First-principles data

Within HSE06+SOC, p-type transport in Sn3Se2S2 (No. 12) is found to have a highest power factor over relaxation time (300 K) of 6.1 ×10¹⁰ W/(m K² s), a highest power factor over relaxation time (600 K) of 14 ×10¹⁰ W/(m K² s) and a highest power factor over relaxation time (900 K) of 21 ×10¹⁰ W/(m K² s).